[SevenNet-0 (machine-learned potential)] TaTiRu₂ (P4/mmm, no. 123): mixing enthalpy with respect to Pm3̄m TiRu and Pm3̄m TaRu = -9.229 meV/atom